Calculated properties

rev-vdW-DF2 predicts that O2 adsorbed on Ru(10-15) precovered with 2.2 tmm per nm² (1.35 nm² cell, tmm: trimethylenemethane) (remark: this method missed its lab check on clean surfaces; the layer rearranges into a lower form than its reference; an adsorbed state may be short-lived; it may split as it lands; the search may have missed a lower arrangement of the layer) has an adsorption energy E_ads (negative = bound) of -3.00 eV. DD-r²SCAN + one-dimensional multiphonon theory with HSE06 coupling gives a Ge–Mg defect pair (Ge_{Si}–Mg_{Si}) in 4H-silicon carbide in P63mc (hk configuration on Si sites, total magnetic moment 2 μ_B for q = 0 and 1 μ_B for q = -1) (remark: the pair isn't bound at some charges; the carrier changes its orbital on the way; from an extrapolated curve; such values missed their lab check badly, and real capture can be far faster) a hole-capture cross section of the -1 charge state at 300 K, direct multiphonon process of 6.7e-15 cm². r²SCAN molecular dynamics predicts that one impact of a neutral 25 eV H atom on bare MgO(100) (incident along the normal, on a line that passes 1.09 Å from O at the top and 1.11 Å from Mg at the top, slab at 0 K, depths below the host's highest atom, negative above it) (remark: the slab is thin for this impact; one trajectory, not a mean) has a projectile depth at 0.1 fs of -3.11 angstrom, a projectile depth at 1 fs of -2.48 angstrom, a projectile depth at 1.9 fs of -1.85 angstrom, a projectile depth at 2.9 fs of -1.22 angstrom, a projectile depth at 3.8 fs of -0.59 angstrom and a projectile depth at 4.8 fs of 0.03 angstrom. r²SCAN with HSE06 band edges gives a Mn dopant on an Al site (Mn_{Al}) in ordered Ga0.125Al0.875N in Cm (ordered compound, not a random alloy, Wyckoff site 4b, 4 × N at d_avg = 1.89 Å) (remark: such peaks were too low in GaN; this method missed its lab check on levels) a free-to-bound emission peak (radiative hole capture, initial q = -1) of 1.97 eV.